HSE06+D3 run on potassium plumbate (Cmc21) finished: magnetic moment = 0.0 μB/atom
PBEsol run on In8Bi8NdSr7Ba8O48 (P1) (remark: 4f moments left out) finished: magnetic moment = 0.0 μB/atom
r2SCAN+rVV10 run on RhPb15K8Cs8Cl48 (P-1) (remark: the magnetic order is undecided) finished: magnetic moment = 0.0 μB/atom
r²SCAN run on intermetallic Ti4MoCo (P3m1) finished: magnetic moment = 0.3 μB/atom